## aluminum nitride (AlN), Si atom occupying an Al lattice site paired with a N self-interstitial, charge +1, spin 1/2, about Cs symmetry, nucleus: Si with 4 N at 1.70 to 1.76 Å, part of the defect, 1.7 Å from the atom with the most spin
hybrid DFT (HSE06) results
net spin on the atom (in its Voronoi cell): 0.014 electrons
net s spin on the atom (in its PAW sphere): -0.002 electrons
net p spin on the atom (in its PAW sphere): -0.004 electrons
net d spin on the atom (in its PAW sphere): 0.010 electrons

## gallium nitride (GaN), Mn atom occupying a Ga lattice site paired with a N monovacancy, M_tot = 3 μ_B at q = +2, M_tot = 4 μ_B at q = +1
HISS + one-dimensional multiphonon theory with HSE06 coupling results
remark: a lower electronic state was found; such values missed their lab check badly, and real capture can be far faster
direct multiphonon capture cross-section at 300 K (hole capture at charge +1): 1.2e-18 cm²

## attack of H₃PO₄ on SiF₃-OTi(OH)₃ (a cluster representing titanium silicate) that breaks the Si–O bond in water, 3 additional explicit water molecules, 1 M etchant, associative mechanism
ωB97M-V/C-PCM//B3LYP-D4 results
remark: this method missed its lab check; the vibrations don't confirm a saddle; includes the metal's uptake of water; the metal may hold too few waters; forms with a further bridge, which can be much lower, were left out
Gibbs energy of the third transition state relative to the separated reactants (Si-O breaks, 25 °C): 31.6 kJ/mol

## amorphous In-Ga-Zn oxide (In:Ga:Zn = 2:1:3), O atom (bonded to 1 In, 1 Ga and 2 Zn; 3.24 Å from the defect) at an O vacancy (charge 0; the missing O was bonded to 2 In and 1 Zn; nearest metals In at 1.7 Å, In at 2.2 Å, Zn at 2.4 Å, In at 3.0 Å and In at 3.1 Å)
DFT (r2SCAN) results
remark: such values missed their lab check; a learned potential made the glass; the sign means little, as η is near 1
quadrupole coupling C_Q of ¹⁷O: -2.05 MHz
field-gradient asymmetry η: 0.96

## SnGeSeTe monolayer of the SnS structure type whose top side carries Ge and Te and whose bottom side carries Sn and Se, uniform switching path, fixed lattice constants
DFT-PBEsol results
remark: not checked against measurements
switching barrier: 1.71 meV per 4-atom cell

## an O vacancy near the interface of amorphous HfO2 on amorphous Al2O3, 1.9 Å into the amorphous HfO2 from interface 1
TASK results
remark: one site in one model; a metastable level in HSE06; the glass itself may hold the carrier; the defect moves or rebonds away from this site; a lower structure may be missing; the same calculation in HSE06 missed its lab check
transition level above valence band of amorphous HfO2 (+2/+1): 5.27 eV

## clean amorphous HfO₂ surface, surface O atom (bonded to H and 2 Hf; donating an H bond to O; 0.2 Å above the adsorbate-free surface's top heavy atom) beside reacted acetylacetone (enol) (split into C5H7O2 (on Hf) and H (on O)), adsorbate coverage of 0.84 per nm²
r2SCAN+rVV10 results
remark: one small patch, and a learned potential made the glass; other products may be lower
bond length O-H: 0.97 Å
shortest bond length O-Hf: 2.13 Å
longest bond length O-Hf: 2.18 Å
hydrogen-bond length from H to its acceptor (donated to O): 1.85 Å

## bare Cu2O(111), reaction TiCl4 → TiCl3* + Cl* (dissociative adsorption), 1.24 nm² supercell
r2SCAN+rVV10 results
remark: this method missed its lab check on barriers; other bonds change too
activation barrier (from the adsorbed state): 0.33 eV
transition-state energy (relative to the separated reactants): -2.77 eV
reverse barrier: 0.07 eV

## Si adatom on single-layer 1T-PtSe₂
rev-vdW-DF2 results
remark: not checked against measurements; the adatom is metastable, as it's lower once it enters or rearranges the surface
adsorption energy from the free atom (negative if bound): -2.821 eV

## zinc oxide (ZnO), C atom occupying an O lattice site, M_tot = 0 μ_B at q = +4, M_tot = 1 μ_B at q = +3
hybrid DFT (HSE06) results
remark: the same atoms are lower as another defect; one charge is never the lowest (negative U); an unsure charge correction
transition level above valence band (+4/+3): 1.33 eV
transition level below conduction band (+4/+3): 1.22 eV

## MgZnO2 (Pmc21) with Al on 3.12% of the Zn sites (6.6×10²⁰ cm⁻³), ordered alloy, periodic array of neutral dopants, at the undoped r2SCAN lattice, no spin-orbit coupling
TASK on r2SCAN geometries results
remark: not checked against measurements
shift on doping of the lowest level into which the valence band edge splits: -0.064 eV
spectral weight of the lowest level into which the valence band edge splits: 30 %
shift on doping of the second-lowest level into which the valence band edge splits: 0.043 eV
spectral weight of the second-lowest level into which the valence band edge splits: 58 %

## titanium silicon carbide (Ti₃SiC₂) in No. 194, Sn interstitial defect
optB86b-vdW on r2SCAN geometries results
remark: not checked against measurements; it pushes an atom of Si off its site
solution energy (against bulk Sn): 1.70 eV

## As dangling bond (backed by one Al, one Ga and one In) with added SH near the interface of Al2O3 on As-terminated In0.5Ga0.5As(001), in In₀.₅Ga₀.₅As, 0.8 Å from the lower As-terminated In₀.₅Ga₀.₅As(001)/Al₂O₃ interface (no. 2)
HISS results
remark: one site in one model; shallow levels aren't counted; a lower structure may be missing; the passivant also bonds to other atoms; includes a wider rearrangement of the stack; a nearby site is lower; a lower state of another sort isn't counted
stable charge across the gap of In0.5Ga0.5As: 0.00 e

## single adatom of W on Cu(100) with one quarter of its top-layer sites taken by Ni
transition-state theory on RPBE with r2SCAN+rVV10's prefactor results
remark: not checked against measurements; functionals disagree on its spin; the added element's arrangement is assumed
rate per path of hopping in the easiest direction (25 °C): 3e-09 s⁻¹
rate per path of hopping in the easiest direction (100 °C): 5.2e-05 s⁻¹
rate per path of hopping in the easiest direction (250 °C): 3.6 s⁻¹
rate per path of hopping in the easiest direction (400 °C): 1700 s⁻¹

## (0001) surface of fluorinated α-Al₂O₃, 15.3 F atoms/nm², ligand transfer F* + Si(CH3)3(OCH3) → OCH3* + SiF(CH3)3, which hands OCH3 to a top Al atom (originally bonded to 3 O and 3 F), 1.37 nm² surface cell
r2SCAN+rVV10 results
O-Al distance at the transition state (a bond that the reaction forms): 1.72 Å
Si-F distance at the transition state (a bond that the reaction forms): 2.03 Å
Si-O distance at the transition state (a bond that the reaction breaks): 2.14 Å
F-Al distance at the transition state (a bond that the reaction breaks, shorter of two): 1.72 Å
F-Al distance at the transition state (a bond that the reaction breaks, longer of two): 3.11 Å
lower bound on the transition state's imaginary frequency: 172 cm-1

## elementary step CF₂* + * → CF* + F* on Mo(110)
rev-vdW-DF2 results
remark: this method missed its lab check; no saddle, as the path falls straight to the products
energy of the proposed path's top above the adsorbed reactant: 0.04 eV